Simulation summary

Formula & measured & Method & Remark & Valence-band offset (film minus the substrate) [eV] & Conduction-band offset (film minus the substrate) [eV] \\
\hline
Pna21 ZnSiN2(010) on R-3c TeO3(01-12) & - & r2SCAN+rVV10 with HSE06 band edges & - & 1.05 & 2.78 \\
cubic FeSi (110) with an orthorhombic Na2PtO2 (001) overlayer & - & r2SCAN+rVV10 with HSE06 band edges & - & -1.44 & 0.292 \\
monoclinic AlGa3N4 (010) [wurtzite (11-20)] with a cubic Li2S (110) overlayer & - & r2SCAN+rVV10 with HSE06 band edges & - & -0.453 & 0.139 \\
Fd-3m Ge(100) on F-43m GaSb(100) & the interface of Ge with GaSb: valence band offset = 0.2 eV (Ge's edge is the higher, photoemission), conduction band offset = 0.2 eV (Ge's edge is the higher, (110) face, amorphous Ge on GaSb(110), staggered gaps, photoemission) & r2SCAN+rVV10 with HSE06 band edges & - & 0.300 & 0.357 \\
tetragonal AcOCl (001) with a cubic KCl (100) overlayer & - & r2SCAN+rVV10 with HSE06 band edges & - & -0.701 & 0.202 \\
Fm-3m RbCl(100) on Pn-3m SiC2N4(100) & - & r2SCAN+rVV10 with HSE06 band edges & - & -0.926 & -0.197 \\
cubic GeTe (111) with a rhombohedral Al2O3 (0001) overlayer & - & r2SCAN+rVV10 with HSE06 band edges & - & -3.64 & 4.27 \\
rhombohedral RbNdS2 (10-11) with a tetragonal ZnGeP2 (110) overlayer & - & r2SCAN+rVV10 with HSE06 band edges & 4f levels left out & 1.32 & 0.113 \\
tetragonal InGaP2 (112) [zincblende (110)] with a rhombohedral TlBiTe2 (10-14) overlayer & - & r2SCAN+rVV10 with HSE06 band edges & - & 0.212 & -1.37 \\
cubic HfO2 (110) with an orthorhombic YF3 (010) overlayer & - & r2SCAN+rVV10 with HSE06 band edges & - & -3.63 & 1.26 \\
rock-salt MgO (100) with a cubic NaBr (100) overlayer & - & r2SCAN+rVV10 with HSE06 band edges & - & -0.990 & -2.35 \\
TiO2 (101) [I4_1/amd] with a cubic BaF2 (110) overlayer & - & r2SCAN+rVV10 with HSE06 band edges & - & -1.80 & 3.44 \\
zircon-type NbBO4 (110) with a tetragonal SnO2 (100) overlayer & - & r2SCAN+rVV10 with HSE06 band edges & - & 0.0610 & -1.39 \\
cubic CsBr (110) with an antifluorite Na2O (110) overlayer, lattice match 2 & - & r2SCAN+rVV10 with HSE06 band edges & - & 1.62 & -0.353 \\
tetragonal HgCdTe2 (100) [zincblende (110)] with a β-PbF2 (110) overlayer & - & r2SCAN+rVV10 with HSE06 band edges & - & -2.72 & 2.28 \\
tetragonal Ba3SiO5 (110) with a hexagonal ZnO (11-20) overlayer & - & r2SCAN+rVV10 with HSE06 band edges & - & -0.435 & -2.85 \\